First-principles data

Formula, Space group, System, Theory, Remark, Result
interstitial H near the interface of pseudomorphic Ge on Si(001), -, "4.1 Å into the Si from interface 1, bonded to 2 Si at charge +1, bonded to 1 Si at charge -1", HISS, one site in one model; one charge is only metastable; the same calculation in HSE06 missed its lab check, defect level (0/-1) above E_V of germanium -0.10 eV
"Ir transport along the coincidence interface of Rh(111) with α-Al2O3(0001), Al-terminated", -, "matched at 3:1 surface cells, rotated by 30°, Al2O3 strained by -2.2% and -2.2%", DFT (PBEsol), the same calculation in r2SCAN missed its lab check; an idealized interface; the cell's two interfaces act on each other across the thin layer, "E_a along [-101], with any defect formation energy included 3.12 eV; E_a along [1-21], with any defect formation energy included 3.12 eV; activation energy in the easiest direction minus the bulk value -1.32 eV; difference between grain-boundary and bulk activation energies plus segregation energy (lowest-barrier direction) -1.36 eV"
amorphous In-Ga-Zn oxide (In:Ga:Zn = 3:2:1), -, "O atom (bonded to 1 In, 1 Ga and 1 Zn; 3.06 Å from the defect) at an O vacancy (charge +2; the missing O was bonded to 1 In, 1 Ga and 1 Zn; nearest metals In at 2.2 Å, Ga at 2.5 Å, Zn at 2.7 Å, Zn at 2.7 Å and In at 3.5 Å)", LAK on r²SCAN geometries, such values missed their lab check; a learned potential made the glass, ¹⁷O quadrupole coupling constant (C_Q) 5.42 MHz
beta-Si3N4, P63/m, "Rh on Si's site, charge +1, no free-carrier scattering, 1e20 defects/cm³, 300 K, relaxation-time approximation", HSE06 (partly with r²SCAN force constants) + T-matrix and Boltzmann transport, the same calculation in r2SCAN missed its lab check on dopants that give free carriers; the defect's scattering is probably a little low; may not be converged in the phonon mesh; this method makes the pure crystal's conductivity far too high, frequency below which phonons contribute 50% of κ_L 3.2 THz; phonon MFP at 50% thermal conductivity accumulation 66 nm